Calculated properties

Task: estimate the DLPNO-CCSD(T)/CBS//B3LYP-D4 plus ωB97M-V/SMD solvation result for Si-N bond scission by aqueous H3PO4 in Si(OH)3-NH2 (a model cluster for Si3N4) (no further explicit waters, etchant at 1 mol/L, associative path) (remark: this method missed its lab check).
Answer: reactant-complex free energy at 25 °C, referenced to the free reactants -13.8 kJ mol⁻¹, activation free energy from the separated reactants to the first transition state (Si–O bond formation) at 25 °C -4.3 kJ mol⁻¹, relative Gibbs energy of the intermediate adduct (25 °C, separated reactants taken as zero) -42.4 kJ mol⁻¹, ΔG_TS2 relative to the free reactants (Si-N breaking, T = 25 °C) -19.8 kJ mol⁻¹ and ΔG of the product complex vs. separated reactants (25 °C) -80.6 kJ mol⁻¹

Task: estimate the r2SCAN ΔSCF result for a Mo atom (bonded to 1 O at 2.38 Å, 1 B at 2.44 Å and 9 Mo at 2.61 to 3.19 Å; bonded to the added B; in the electrode's outer plane) at interstitial B (1.7 Å into the amorphous SiO2 from the electrode's outer plane) in a stack of sandwich of non-crystalline SiO2 between molybdenum (110) slabs enriched in oxygen by 1.8 atoms per nm² (remark: atoms' shifts narrowly missed their lab check; one small model of the interface; the stack has a lower, rebuilt form; includes a wider rearrangement of the stack).
Answer: Mo 3d binding energy shift with respect to the same atom without the defect -0.30 eV

Q: What does B3LYP-D4/C-PCM give for the fifth transition state in the aqueous oxidation of the Si-Si bond of SiF3-SiF3 (a cluster model of silicon) by H2O2 (3 further explicit waters, etchant at 1 mol/L, multistep oxidation; at this point: H transfer)?
A: The Si–Si(leaving group) distance is 2.365 Å and the modulus of the imaginary frequency ω_i is 222 cm⁻¹.

Task: estimate the r2SCAN+rVV10 result for single Pb atom on freestanding 1H-WSe2 monolayer with two adjacent Se vacancies in the top Se layer (where it lands from above) (remark: this method missed its lab check).
Answer: height above the mid-plane of the sheet 2.42 Å

Task: estimate the r2SCAN+rVV10//rev-vdW-DF2 result for CH2OH adsorbed on Rh(111) precovered with 1.9 (MeCp) per nm² (1.57 nm² cell) (remark: the same calculation in rev-vdW-DF2 missed its lab check on clean surfaces; the slab's lower magnetic state isn't used).
Answer: E_f [CH4(g)/H2O(g)/H2(g) reference] 1.03 eV

Q: What does r2SCAN on HSE06 geometries give for a substitutional palladium dopant in cubic C (space group Fd-3m, #227) (charge +1, spin 1/2, about C3v symmetry, nucleus: C with 3 C at 1.48 to 1.51 Å and 1 Pd at 1.85 Å, 3.11 Å from the atom with the most spin, mean of 3 alike) (remark: in a test radical the isotropic part was over 25% off the all-electron value)?
A: The A_iso(¹³C) is 4.88 MHz and the dipolar ¹³C hyperfine coupling constant T (A∥ = a_iso + 2T) is 3.70 MHz.

Task: estimate the HSE06 result for the phosphorus–yttrium complex (P_Si–Y_Hf) in hafnon (HfSiO4) (in its lowest form at each charge) (remark: not checked against measurements).
Answer: ΔV_rel (q = -2, E_F = E_V) 14.3 Å3, Ω_rel for q = -2 with E_F at the conduction-band minimum 6.4 Å3, dE_f/dε_∥ ((001) biaxial strain, tension positive, charge state -2, E_F = E_VBM) -196 meV/%, rate of change of the formation energy with uniaxial-stress tensile strain along [100], q = -2, Fermi energy at the valence band edge, lowest value over orientations -95 meV/% and max ∂E_form/∂ε for [100] uniaxial stress, tension positive, maximum taken over orientations, charge state q = -2, ε_F = VBM -92 meV/%

Q: What does r2SCAN molecular dynamics give for the recoil ejection of SiI from the surface of H-passivated Si(100)-2×1 (one H on every dimer atom) after H-to-I exchange at an areal density of 0.8 nm⁻² (kick along the outward normal to the group SiI as a whole, which has 3 Si-Si bonds to the surface and whose Si lies 2.29 Å below the highest atom, 1.18 nm² cell at 0 K, one trajectory after a recoil of 33.0 eV)?
A: The net restoring force F acting on the recoiling SiI at 60.8 fs is 1.51 eV/Å, the net restoring force F acting on the recoiling SiI at 70.02 fs is 1.27 eV/Å and the net restoring force F acting on the recoiling SiI at 79.38 fs is 0.79 eV/Å.

Q: What does HSE06 give for a boron vacancy in h-BN (at the measured lattice, charge 0, spin 1/2, about C2v symmetry, nucleus: B with 3 N at 1.41 to 1.45 Å, 1.41 Å from the atom with the most spin, mean of 2 alike) (remark: may be spin-contaminated; in a test radical the isotropic part was over 25% off the all-electron value)?
A: The a_iso(¹¹B) is -11.7 MHz and the axial part b of the boron-11 hyperfine tensor (where A∥ = a + 2b) is 6.50 MHz.

Task: estimate the HISS result for substitutional Ti on an Ga site near the amorphous HfO2/amorphous InGa3Zn2O8 interface (0.5 Å into the amorphous InGa3Zn2O8 from interface 2, at a site bonded to 4 O) (remark: one site in one model; one charge is only metastable; the glass itself may hold the carrier; includes a wider rearrangement of the stack; not converged with the cell's size).
Answer: thermodynamic transition level ε(+1/0) relative to the valence band maximum of amorphous InGa3Zn2O8 3.93 eV

Q: What does rev-vdW-DF2 give for a bilayer of GaSe-type Ga2SeTe (Te-Ga-Ga-Se from the bottom) on GaSe-type Ga2SeTe (Se-Ga-Ga-Te from the bottom) in AbbA CbbC stacking (sites lettered from the bottom, anions in capitals) (remark: not checked against measurements)?
A: The interlayer shear mode of rigid layers is 12.4 cm⁻¹ and the layer-breathing phonon frequency with the layers treated as rigid is 21.8 cm⁻¹.

Task: estimate the optB88-vdW//rev-vdW-DF2 result for SiCl2N(C(CH3)(NCH(CH3)2))(CH(CH3)2)* → SiClN(C(CH3)(NCH(CH3)2))(CH(CH3)2)* + Cl* on Ni/Si-terminated NiSi(010) (axes b < a < c) (remark: not checked against measurements).
Answer: ΔE of reaction with adsorbates at infinite separation -0.35 eV

Task: estimate the LAK on r2SCAN geometries result for an O atom (bonded to 1 In and 3 Zn; to 1 In, 1 Ga and 2 Zn without the defect; 3.96 Å from the defect) at an O vacancy (charge +2; the missing O was bonded to 1 Ga and 2 Zn; nearest metals Zn at 2.3 Å, Zn at 2.4 Å, Zn at 2.9 Å, Ga at 3.0 Å and Ga at 3.1 Å) in amorphous In-Ga-Zn oxide (In:Ga:Zn = 1:3:6) (remark: such values missed their lab check; a learned potential made the glass; includes a lasting rearrangement of the glass).
Answer: NQCC C_Q for ¹⁷O 1.00 MHz

Task: estimate the r2SCAN on r2SCAN+rVV10 geometries result for a surface O atom (bonded to 2 H and Hf; donating an H bond to Cl, donating an H bond to O; 0.3 Å below the adsorbate-free surface's top heavy atom) beside reacted Si2Cl6 (split into Cl4Si2 (on O) and 2 × Cl (on Hf)) on hydroxylated monoclinic (-111) HfO2 with surface densities of 2.3 × 10¹⁴ cm⁻² terminal OH, 2.3 × 10¹⁴ cm⁻² bridging OH and 2.3 × 10¹⁴ cm⁻² H2O (coverage 0.76 per nm²) (remark: other products may be lower).
Answer: ground-state partial charge on O from Bader analysis -1.30 e and Bader charge of O with the core hole (hole charge included) -0.88 e

Task: estimate the RPBE//r2SCAN+rVV10 result for the SrO-terminated (001) surface of tetragonal SrTiO3, bare before adsorbing 14.9 HF per nm² (1.21 nm² cell) (remark: a rebuilt layer, which a real surface needn't reach).
Answer: vacuum potential energy step change from the unmodified surface, relative to the deep-slab potential 3.00 eV

Q: What does ωB97X-D3(BJ) give for the gas-phase protolysis Al(C2H5)2(CH3O) + CH3OH → Al(C2H5)(CH3O)2 + C2H6?
A: The ΔS‡(298 K, 1 bar) relative to separated reactants on the singlet surface is -170.1 J/(mol K) and the ΔZPE‡ (singlet, relative to separated reactants) is -3.6 kJ mol⁻¹.

Task: estimate the HSE06 on r2SCAN geometries result for an O atom (bonded to 2 In and 2 Ga at 1.88 to 2.41 Å) in a-InGaO (In:Ga = 2:1) (defect-free, quenched sample 5) (remark: such values missed their lab check; a learned potential made the glass).
Answer: NQCC C_Q for ¹⁷O 2.36 MHz

Task: estimate the optB86b-vdW on r2SCAN geometries result for vacancy-mediated migration of silicon in hexagonal MoC (molybdenum carbide) (space group P-6m2, #187) (on Mo's site, paired with a vacancy of Mo, rich limits set by the pure elements or spontaneous vacancies, ignoring other compounds) (remark: the same calculation in r2SCAN missed its lab check; diffusion in real samples may be far faster).
Answer: activation energy of diffusion with equilibrium vacancies, Mo-rich 8.23 eV and activation energy of diffusion with equilibrium vacancies, C-rich 7.78 eV

Q: What does r2SCAN+rVV10 give for Be substituting for Ga at the 180° domain wall on (21-30) in wurtzite GaN (an IDB* with a kink every 2½ cells, whose step moves those kinks, charge -1, one defect per 87 Å² of wall) (remark: not checked against measurements)?
A: The intrinsic domain-wall motion barrier (no defect) for the same wall area is 1.138 eV.

Task: estimate the r2SCAN+rVV10 result for wurtzite Zn0.67Mg0.33O with Na on 8.33% of the cation sites and compensating vacancies on 4.17% of the O sites (stress-free, one quasi-random Zn28Mg16Na4O46 cell).
Answer: cell volume normalised by the number of cation sites 23.98 Å3, c-to-a ratio 1.583 and ū (cell-averaged internal parameter) 0.3902

Task: estimate the optB88-vdW//rev-vdW-DF2 result for the net deposition reaction 2 Ni(CH2CHCH2)2(gas) + 3 SiH2Cl2(gas) = Ni2Si(solid) + 2 SiHCl3(gas) + 4 CH3CHCH2(gas) (remark: this method missed its lab check, putting depositions too far uphill).
Answer: reaction energy from total electronic energies -4.97 eV, Gibbs reaction energy at 200 °C, all gases at 1 bar each -5.54 eV, Gibbs reaction energy at 300 °C, all gases at 1 bar each -5.72 eV and Gibbs reaction energy at 400 °C, all gases at 1 bar each -5.90 eV

Task: estimate the r2SCAN result for an O atom (bonded to 3 In and 1 Zn; 2.82 Å from the defect) at interstitial H (charge +1; as a hydroxyl; nearest metals Zn at 2.3 Å, Zn at 2.4 Å, In at 2.5 Å, Zn at 2.5 Å and Zn at 2.6 Å) in amorphous In-Zn oxide (In:Zn = 1:2) (remark: such values missed their lab check; a learned potential made the glass).
Answer: NQCC C_Q for ¹⁷O -1.99 MHz and EFG asymmetry parameter η 0.69

Task: estimate the PBE0-D3(BJ)//ωB97X-D3(BJ) result for the oxidative addition reaction RhH(PF3)3 + SiH2Cl2 → RhH2(SiHCl2)(PF3)3 in the gas phase (remark: the same calculation in ωB97M-V missed its lab check on transition metals' reaction enthalpies).
Answer: enthalpy of reaction at 298 K -106.7 kJ mol⁻¹

Task: estimate the HSE06 ΔSCF on r2SCAN geometries result for the boron–tellurium complex (B_Ga–Te_As) in GaAs (gallium arsenide) (charge +1, atom: As with 1 B at 2.15 Å and 3 Ga at 2.49 to 2.50 Å, 2.1 Å from the defect) (remark: such values missed their lab check; one k-point can split like atoms by about 0.3 eV).
Answer: As 3d core-level shift relative to the perfect crystal 0.50 eV

Task: estimate the PBEsol ΔSCF on HSE06 geometries result for an O atom (bonded to 1 H at 0.98 Å and 2 Al at 1.85 to 1.89 Å; bonded to the added H; 5.1 Å into the amorphous Al2O3 from the interface at the N face (000-1) of GaN) at interstitial H (charge +1; 5.3 Å into the amorphous Al2O3 from the interface at the N face (000-1) of GaN) in a stack of Al2O3/GaN(0001) interface (remark: atoms' shifts narrowly missed their lab check; one small model of the interface; the glass has partly ordered; includes a wider rearrangement of the stack).
Answer: O 1s core-level shift with respect to the mean binding energy in the interior of a-Al2O3 without the defect 1.39 eV, ΔE_init(O 1s) relative to the mean binding energy inside defect-free a-Al2O3 1.23 eV and ΔBE(O 1s), final-state component, w.r.t. avg. BE inside defect-free a-Al2O3 0.16 eV

Task: estimate the r2SCAN result for Pd on Si's site in TaSi2 (space group P6222).
Answer: Pd Bader charge -0.85 e, atomic magnetic moment of palladium 0 μ_B, relaxation volume 5.3 Å3, shortest palladium-silicon distance 2.52 Å and shortest palladium-tantalum distance 2.70 Å

Q: What does HSE06 give for an arsenic atom occupying an oxygen lattice site in alpha-Al2O3 (net spin 1 μB at charge 0 and 0 μB at charge -1) (remark: such barriers missed their lab check, and real ones can be far lower)?
A: The classical e⁻ capture barrier (CCD curve crossing, q_initial = 0) is 1.13 eV and the electron capture barrier from Marcus theory (initial charge state 0) is 1.14 eV.

Task: estimate the RPBE on r2SCAN geometries result for interstitial tungsten in hexagonal NbB2 (niobium boride) (space group P6/mmm, #191) (remark: not checked against measurements; it pushes an atom of B off its site).
Answer: solution energy of W relative to bulk W 10.07 eV

Q: What does HSE06 on r2SCAN geometries give for an O atom (bonded to 2 In and 1 Ga at 1.90 to 2.11 Å) in amorphous In-Ga-Zn oxide (In:Ga:Zn = 3:1:1) (defect-free, quenched sample 8) (remark: such values missed their lab check; a learned potential made the glass)?
A: The NQCC C_Q for ¹⁷O is 5.29 MHz.

Task: estimate the rev-vdW-DF2 result for the reaction Ru(C2H5)Cp(CO)2* + O* → Ru(cyclo[CCHCHCHCH])(C2H5)(CO)2* + OH* on Ru(10-15) precovered with 5.9 O per nm² (1.69 nm² cell) (remark: this method missed its lab check on clean surfaces' barriers; the barrier may be far too high, as the path may not begin at the reactant's lowest pose; the layer rearranges into a higher form than its reference, and a lower one may exist; the search may have missed a lower arrangement of the layer; the clean surface's cell may differ in width).
Answer: ΔΔE_TS (covered − clean, each vs. gas phase) 2.30 eV

Q: What does r2SCAN give for a Zn atom (with a share of the trapped electrons; neighbours O at 2.05, 2.05 and 2.08 Å; nearest metal Ga at 2.59 Å; 1.52 Å from the defect) at an O vacancy with one H 2.4 Å away (charge -1; as H on metal; the missing O was bonded to 1 Ga and 2 Zn; the metals nearest to the vacant site are Zn at 1.5 Å, Ga at 1.6 Å, Zn at 1.6 Å, Zn at 3.5 Å and Ga at 3.6 Å) in low-density amorphous InGaZnO4 (5.24 g/cm³) (remark: such values missed their lab check; a learned potential made the glass; metals trap two of the electrons, and in HSE06 such forms are almost never as stable as charge +1)?
A: The ⁶⁷Zn quadrupolar coupling constant C_Q is -17.1 MHz and the EFG asymmetry parameter η is 0.20.

Q: What does PBEsol give for the band of the rock of CH3 bonded to C (mixed with the C-O stretch of O bonded to Al and C; the 2nd highest in wavenumber of 3 such; one mode per cell) at the reacting site after the step O-SiMe3* + AlMe2(OiPr) → O-AlMe(OiPr)* + SiMe4 (earlier: SiMe3(NMe2) binds at O-H and loses NMe2 as HNMe2) on alpha-cristobalite SiO2 (101) surface carrying 4.9 × 10¹⁴ single silanols/cm² (1.6 nm² cell) (remark: not checked against measurements; the product may have lower forms; rough, from few k-points)?
A: The absolute IR intensity A per cell (E ∥ surface, both directions summed) is 20 km/mol.